First-principles data

TaMnIr2 (No. 123), Pb_{Ta}, site fraction 1/8 / GGA-PBEsol / lattice constant a: 3.895 Å / lattice constant c: 3.774 Å / mean distance from the doped site to its 12 nearest neighbours: 2.789 Å / change in volume per atom: 1.457 %
Rb2WClBr5 (No. 107), neutral V_{Br} (site 1 of 2), 36-site supercell / HSE (remark: doubtful: a missing or small moment may come from starting with too little spin, or none) / density of states within about 0.4 eV of the Fermi level: 0.509 states/eV per atom
ordered Ga0.5Al0.5As0.5Sb0.5 (010) (No. 26), 21.6 Å thick film / WC / electron affinity: 4.38 eV
SrNiAgGe (P4/nmm), (100) surface, 7.9 Å film / LDA / calculated band gap: 0.00 eV
MnFeSi (P-62m) / r²SCAN / density of states within about 0.4 eV of the Fermi level: 0.570 states/eV per atom / spin polarisation near the Fermi level: -51.83 % / largest spin moment on one atom: 3.231 μB
MgCdZnTe3 (Imm2), (010) surface, 4.5 Å film / LDA / ionization energy: 5.74 eV
Y3SeS2 (No. 164), La_{Y} (next to 6 S), site fraction 1/12 / OFR2 (remark: doubtful: it includes the strain energy of another functional's geometry) / substitution energy: -0.30 eV
Ti6C2N (100) (No. 136), 9.9 Å thick film / LDA (remark: doubtful: it includes the strain energy of another functional's geometry) / surface energy: 3.23 J/m2